Computed values

formula & theory & remark & shortest adsorbate-to-substrate Ti–Si bond distance [Å] & shortest bond from adsorbate Ti to surface Ti [Å] & shortest adsorbate-to-substrate C–Ti bond distance [Å] & shortest adsorbate-to-substrate H–Ti bond distance [Å] & d_max(Ti-C) within the adsorbate [Å] & r_max(C–C), adsorbate-internal bonds [Å] \\
\hline
Ti(cyclo[CCHCHCHCH])(CH3)2Cp adsorbed on Si/Ti-terminated C54-TiSi2(131) (axes a < b < c) & rev-vdW-DF2 & an adsorbate's ring lies on the surface, and has nearly left its metal & 2.98 & 3.23 & 2.09 & 2.01 & 2.42 & 1.44 \\